Computed values

* Mg5Ag6Al (space group Immm): r2SCAN partial DOS of Ag 4d states at E$_{F}$ per eV and Ag atom 0.029, partial DOS of Al 3p states at E$_{F}$ per eV and Al atom 0.41
* Ca-Y-In compound CaY$_{5}$In$_{4}$ (space group P4/mmm): r2SCAN partial DOS of Ca 3d states at E$_{F}$ per eV and Ca atom 0.58, partial DOS of Y 4d states at E$_{F}$ per eV and Y atom 0.65, partial DOS of In 5s states at E$_{F}$ per eV and In atom 0.029, partial DOS of In 5p states at E$_{F}$ per eV and In atom 0.18
* calcium bismuth niobium oxide (CaBi$_{2}$NbO$_{8}$) (space group Cmmm): r2SCAN partial DOS of Ca 3d states at E$_{F}$ per eV and Ca atom 0.019, partial DOS of Bi 6s states at E$_{F}$ per eV and Bi atom 0.24, partial DOS of Bi 6p states at E$_{F}$ per eV and Bi atom 0.009, partial DOS of Nb 4d states at E$_{F}$ per eV and Nb atom 0.11, partial DOS of O 2p states at E$_{F}$ per eV and O atom 0.13
* Y2Pd5Zn2In (space group P4/mbm): r2SCAN partial DOS of Y 4d states at E$_{F}$ per eV and Y atom 0.84, partial DOS of Pd 4d states at E$_{F}$ per eV and Pd atom 0.18, partial DOS of Zn 3d states at E$_{F}$ per eV and Zn atom 0.013, partial DOS of In 5s states at E$_{F}$ per eV and In atom 0.080, partial DOS of In 5p states at E$_{F}$ per eV and In atom 0.32
* Ba-Rh-Ga-Sn compound BaRh$_{2}$GaSn (space group I4mm): r2SCAN partial DOS of Ba 5d states at E$_{F}$ per eV and Ba atom 0.40, partial DOS of Rh 4d states at E$_{F}$ per eV and Rh atom 0.32, partial DOS of Ga 4s states at E$_{F}$ per eV and Ga atom 0.070, partial DOS of Ga 4p states at E$_{F}$ per eV and Ga atom 0.24, partial DOS of Sn 5s states at E$_{F}$ per eV and Sn atom 0.034, partial DOS of Sn 5p states at E$_{F}$ per eV and Sn atom 0.36
* B2 C1 Dy1 Ni2 (space group I4/mmm): r2SCAN partial DOS of Dy 5d states at E$_{F}$ per eV and Dy atom 0.55, partial DOS of Ni 3d states at E$_{F}$ per eV and Ni atom 0.81, partial DOS of B 2p states at E$_{F}$ per eV and B atom 0.25, partial DOS of C 2p states at E$_{F}$ per eV and C atom 0.097
* lanthanum cobalt nitride (LaCoN) (space group P4$_{2}$/mmc): r2SCAN partial DOS of La 5d states at E$_{F}$ per eV and La atom 0.12, partial DOS of La 4f states at E$_{F}$ per eV and La atom 0.036, partial DOS of Co 3d states at E$_{F}$ per eV and Co atom 0.51, partial DOS of N 2p states at E$_{F}$ per eV and N atom 0.054
* Rb5Np2Cl12 (space group P-1): r2SCAN+U partial DOS of Np 6d states at E$_{F}$ per eV and Np atom 0.041, partial DOS of Np 5f states at E$_{F}$ per eV and Np atom 3.68, partial DOS of Cl 3p states at E$_{F}$ per eV and Cl atom 0.082
* Y-Fe compound Y$_{2}$Fe (space group I4/mmm): r2SCAN+rVV10 partial DOS of Y 4d states at E$_{F}$ per eV and Y atom 0.73, partial DOS of Fe 3d states at E$_{F}$ per eV and Fe atom 1.49
* Ti-Pd-Pt compound Ti$_{2}$Pd$_{2}$Pt$_{5}$ (space group C2/m): r2SCAN partial DOS of Ti 3d states at E$_{F}$ per eV and Ti atom 0.62, partial DOS of Pd 4d states at E$_{F}$ per eV and Pd atom 0.35, partial DOS of Pt 5d states at E$_{F}$ per eV and Pt atom 0.51
* ordered SnTe$_{0.75}$S$_{0.25}$ (space group R-3m): r2SCAN+rVV10 partial DOS of Sn 5s states at E$_{F}$ per eV and Sn atom 0.001, partial DOS of Sn 5p states at E$_{F}$ per eV and Sn atom 0.006, partial DOS of Te 5s states at E$_{F}$ per eV and Te atom 0.002, partial DOS of Te 5p states at E$_{F}$ per eV and Te atom 0.001, partial DOS of S 3p states at E$_{F}$ per eV and S atom 0.001
* Ca-Sc-Hf-Ir compound CaScHfIr$_{2}$ (space group I-4m2): r2SCAN partial DOS of Ca 3d states at E$_{F}$ per eV and Ca atom 0.21, partial DOS of Sc 3d states at E$_{F}$ per eV and Sc atom 0.40, partial DOS of Hf 5d states at E$_{F}$ per eV and Hf atom 0.57, partial DOS of Ir 5d states at E$_{F}$ per eV and Ir atom 0.20
* Co-Pt compound CoPt$_{2}$ (space group P-3m1): r2SCAN partial DOS of Co 3d states at E$_{F}$ per eV and Co atom 1.24, partial DOS of Pt 5d states at E$_{F}$ per eV and Pt atom 0.52
* Nb-Ga compound NbGa$_{2}$ (space group I4$_{1}$/amd): r2SCAN partial DOS of Nb 4d states at E$_{F}$ per eV and Nb atom 0.67, partial DOS of Ga 4s states at E$_{F}$ per eV and Ga atom 0.030, partial DOS of Ga 4p states at E$_{F}$ per eV and Ga atom 0.12
* Y2Co2Ga (space group Cmmm): r2SCAN partial DOS of Y 4d states at E$_{F}$ per eV and Y atom 0.36, partial DOS of Co 3d states at E$_{F}$ per eV and Co atom 0.28, partial DOS of Ga 4s states at E$_{F}$ per eV and Ga atom 0.021, partial DOS of Ga 4p states at E$_{F}$ per eV and Ga atom 0.47
* La-Co-Pd-Pt compound La$_{6}$CoPdPt$_{2}$ (space group R3): r2SCAN partial DOS of La 5d states at E$_{F}$ per eV and La atom 0.82, partial DOS of La 4f states at E$_{F}$ per eV and La atom 0.081, partial DOS of Co 3d states at E$_{F}$ per eV and Co atom 0.31, partial DOS of Pd 4d states at E$_{F}$ per eV and Pd atom 0.091, partial DOS of Pt 5d states at E$_{F}$ per eV and Pt atom 0.097
* iridium palladium germanide (Ir$_{3}$PdGe$_{4}$) (space group Pm): r2SCAN partial DOS of Ir 5d states at E$_{F}$ per eV and Ir atom 0.35, partial DOS of Pd 4d states at E$_{F}$ per eV and Pd atom 0.12, partial DOS of Ge 4s states at E$_{F}$ per eV and Ge atom 0.031, partial DOS of Ge 4p states at E$_{F}$ per eV and Ge atom 0.21
* cesium calcium ytterbium phosphide (Cs$_{2}$CaYbP$_{2}$) (space group P-4m2): r2SCAN+rVV10 partial DOS of Ca 3d states at E$_{F}$ per eV and Ca atom 0.006, partial DOS of Yb 5d states at E$_{F}$ per eV and Yb atom 0.007, partial DOS of Yb 4f states at E$_{F}$ per eV and Yb atom 1.97, partial DOS of P 3p states at E$_{F}$ per eV and P atom 0.005
* ZrTiCu (space group P4/mmm): r2SCAN partial DOS of Zr 4d states at E$_{F}$ per eV and Zr atom 0.39, partial DOS of Ti 3d states at E$_{F}$ per eV and Ti atom 0.64, partial DOS of Cu 3d states at E$_{F}$ per eV and Cu atom 0.071
* Y4GaC2S (space group P-6m2): r2SCAN partial DOS of Y 4d states at E$_{F}$ per eV and Y atom 0.41, partial DOS of Ga 4s states at E$_{F}$ per eV and Ga atom 0.043, partial DOS of Ga 4p states at E$_{F}$ per eV and Ga atom 2.05, partial DOS of C 2p states at E$_{F}$ per eV and C atom 0.18, partial DOS of S 3p states at E$_{F}$ per eV and S atom 0.012
* MoP$_{2}$ (molybdenum diphosphide) (space group Cmc2$_{1}$): r2SCAN partial DOS of Mo 4d states at E$_{F}$ per eV and Mo atom 0.37, partial DOS of P 3p states at E$_{F}$ per eV and P atom 0.050
* magnesium nickel silicide (MgNi$_{2}$Si$_{2}$) (space group I4/mmm): r2SCAN partial DOS of Ni 3d states at E$_{F}$ per eV and Ni atom 0.57, partial DOS of Si 3p states at E$_{F}$ per eV and Si atom 0.41
* Sc-Ni-Cu compound ScNi$_{2}$Cu$_{3}$ (space group P6/mmm): r2SCAN partial DOS of Sc 3d states at E$_{F}$ per eV and Sc atom 0.66, partial DOS of Ni 3d states at E$_{F}$ per eV and Ni atom 0.37, partial DOS of Cu 3d states at E$_{F}$ per eV and Cu atom 0.12
* ordered Y$_{3}$In$_{0.75}$Al$_{0.25}$ (space group P4/mmm): r2SCAN partial DOS of Y 4d states at E$_{F}$ per eV and Y atom 0.80, partial DOS of In 5s states at E$_{F}$ per eV and In atom 0.005, partial DOS of In 5p states at E$_{F}$ per eV and In atom 0.18, partial DOS of Al 3p states at E$_{F}$ per eV and Al atom 0.19